Calculated properties

W3Te (space group Pm-3n, No. 223) was studied in r2SCAN-L, where its DOS within ~0.2 eV of EF equals 0.644 states/eV per atom.